First-principles data

r²SCAN+rVV10 gives LaBO2F2 (C2) a net spin moment of 0.00 μB/atom.
PBE predicts that mu-phase Ta7Ni6 has an enthalpy of formation of -0.28 eV atom⁻¹.